Compound & Space group & System & Method & Result \\
\hline
ZrMoN & P4/nmm & (100) surface, 8.0 Å film & r²SCAN+SOC & calculated band gap 0.00 eV \\
Co2PtPd & P4/nmm & - & HSE06 & density of states within about 0.2 eV of the Fermi level 0.300 states/eV per atom; spin polarisation near the Fermi level -23.17 %; largest spin moment on one atom 2.355 μB \\